Calculated properties

monoclinic ordered TiSi0.875Ge0.125 (C2/m) by PBEsol -> lattice constant a 8.315 Å, b-axis lattice constant 7.261 Å, cell parameter along the c axis 7.576 Å
2H-zinc(II) selenide by r2SCAN -> lattice constant a 3.998 Å, cell parameter along the c axis 6.571 Å, ρ 5.270 g/cc, average nearest-neighbour interatomic distance 2.452 Å, shortest interatomic distance 2.452 Å [experimental value: a = 3.996, c = 6.54 Å (hexagonal), density 5.26 g/cm³ (wurtzite, 300 K)]
monoclinic GeSi2N4 (Pm) by LDA -> lattice constant a 7.711 Å, b-axis lattice constant 2.957 Å, cell parameter along the c axis 7.739 Å
rhombohedral Hf8C5 (R-3m), Hf-site Ti (TiHf) (3-fold site), 1 in 16 by PBE -> lattice constant a 6.548 Å, cell parameter along the c axis 15.99 Å, average distance from the dopant site to its 3 nearest neighbors 2.171 Å, atomic volume change ΔΩ/Ω0 -0.892 %